DFT results

reaction Ru(PhEt)(chd)* + O* → Ru(PhEt)* + cyclo[CH(O)CH2CH2CHCHCH]* on Ru(10-15), PhEt: ethylbenzene, chd: 1,3-cyclohexadiene; harmonic transition-state theory on rev-vdW-DF2 (remark: this method missed its lab check on barriers; an adsorbate's ring lies on the surface, and has nearly left its metal; the saddle is only one stage's, and another may be higher; the barrier may be too low, as DFT didn't follow the whole path; the barrier may be far too high, as the path may not begin at the reactant's lowest pose; the path may not begin at the reactant's pose; DFT didn't follow the whole path; the saddle is mainly another motion than the bond's breaking); log10 of the backward rate constant in s⁻¹ (300 °C, per site at unit coverages) -6.5
the reaction Ir(cyclo[CCHCHCHCH])* → Ir* + cyclo[CCHCHCHCH]* on Ir(100); harmonic transition-state theory on rev-vdW-DF2 (remark: this method missed its lab check on barriers); log10 of the backward rate constant in s⁻¹ (300 °C, per site at unit coverages) 10.3
SiHCl3(a) → SiCl3(a) + H(a) on the Rh(100) facet; harmonic transition-state theory on RPBE//rev-vdW-DF2 (remark: it probably has a faster way to split; the saddle is mainly another motion than the bond's breaking); log10 of the backward rate constant in s⁻¹ (300 °C, per site at unit coverages) -2.4; log10 of the reaction probability per collision from the gas (300 °C) -8.4
dissociation of adsorbed HCOOH into adsorbed CHOH and O on N(CH3)2-precovered Mo(321) (3.6 N(CH3)2 per nm²), 1.11 nm² surface supercell; harmonic transition-state theory on r²SCAN+rVV10//rev-vdW-DF2 (remark: the same calculation in rev-vdW-DF2 missed its lab check on clean surfaces' barriers; an adsorbed state may be short-lived); log10 of the backward rate constant in s⁻¹ (300 °C, per site at unit coverages) -0.7